DFT results

Sr3BeN2O(110) surface (No. 123) (t_film = 10.6 Å) was studied in BEEF-vdW (remark: doubtful: it includes the strain energy of another functional's geometry), where its γ_surf equals 0.57 J/m^2. Within revTPSS, Zr substituting for Mg in MgO2 (Pa-3) (1 in 8) (remark: doubtful: it includes the strain energy of another functional's geometry) is found to have a substitution energy E_sub of -2.17 eV. InGa2Al2N5 (I4mm) was studied in DFT (PBEsol), where its effective mass of electrons equals 0.52 m0. Within SCAN+rVV10, Ga replacing Si (Ga_Si) in WMn2Si (No. 123) (site fraction 1/8) (remark: doubtful: it includes the strain energy of another functional's geometry) is found to have a substitution energy E_sub of 0.96 eV.